DFT results

orthorhombic Ca2In8Sn (space group Cmmm), Ga substitutional on In (GaIn) (site 3 of 3), substitution level 1/24 by HSE06 => N(E) within ~0.4 eV of EF 0.433 states/eV per atom
tetragonal CaSeO4 (space group I41/a), neutral O vacancy (VO), 24-atom supercell, elemental reference states by rev-vdW-DF2 (remark: doubtful: it includes the strain energy of another functional's geometry) => formation energy 1.1 eV
tetragonal Sr2SnO4 (space group P42/ncm), Ru substitutional on Sr (RuSr), substitution level 1/8 by PBEsol+SOC => net spin magnetic moment per cell 4.001 μB, maximum site-projected spin moment 2.972 μB, maximum absolute m_orb over all atomic sites 0.095 μB
monoclinic NbPt7 (space group C2/m), neutral Pt vacancy (VPt) (next to 1 Nb and 11 Pt), 32-atom supercell by HSE06 => N(E) within ~0.4 eV of EF 0.576 states/eV per atom
trigonal Sr3P2 (space group P-3m1) by DD-RSH-CAM => calculated widest gap in the density of states around EF 1.368 eV, calculated E_gap (HOMO-LUMO) 1.368 eV
orthorhombic RhAsS (space group Pmn21) by r2SCAN+SOC => calculated Eg^dir 1.185 eV
HfPd2P2 (space group P-3m1), (11-20) surface, 3.9 Å film by LDA => N(E) within ~0.2 eV of EF 0.628 states/eV per atom
trigonal TlSbTeO6 (space group P312), neutral O vacancy (VO), 27-atom supercell by HSE06 => calculated widest gap in the density of states around EF 3.044 eV, calculated E_gap (HOMO-LUMO) 3.044 eV